According to PBEsol, Cs2AgAuTiS4 [C222] has a hole mass (harmonic mean over directions) of 0.752 m_e, a shear modulus (Hill average) of 17.26 GPa, a Young's modulus (Hill average) of 43.57 GPa, a highest zone-centre vibration of the computed cell of 403.8 cm⁻¹, an energy of mixing from Cs2Ag2TiS4 and Cs2Au2TiS4 in the C222 structure of 0.736 meV/atom and a Poisson's ratio (Hill average) of 0.262.

At the PET-OMAD-S (machine-learned potential) level, Sc3Pd2Zn3Si [P-62m] shows an elastic constant C44 of 58.05 GPa, a Poisson's ratio (Hill average) of 0.343, a longitudinal speed of sound in a polycrystal of 4.822 km/s, a transverse speed of sound in a polycrystal of 2.356 km/s and an elastic Debye temperature of 308.9 K.